Calculated properties

Calculations on orthorhombic Zr₃Nb₂HfGeSi₂ (space group No. 38) with r2SCAN yield a mean distance from Nb to its 11 nearest neighbours of 3.020 Å.